the Boltzmann equation for a metal (r2SCAN, scaled by Ziman's formula, with PBEsol's spin-orbit correction) run on C49 HfSi2 (#63) finished: electron-phonon resistivity at 77 K in the Ziman approximation = 1.93 μΩ·cm